monoclinic IrMgCa₂O₆ [C2/m, No. 12] by r²SCAN → mean Bader charge (Ca) 1.62 e, mean Bader charge (Mg) 1.76 e, mean Bader charge (Ir) 2.29 e, mean Bader charge (O) -1.21 e
Ti3Ni2Si4 [C2/m] by r²SCAN → plasma frequency 2.53 eV, rms Fermi velocity 2.78 ×10⁵ m/s, resistivity times mean free path 22.9 ×10⁻¹⁶ Ω m², lowest plasma frequency 2.13 eV, highest plasma frequency 3.17 eV, resistivity times mean free path along best axis 14.8 ×10⁻¹⁶ Ω m²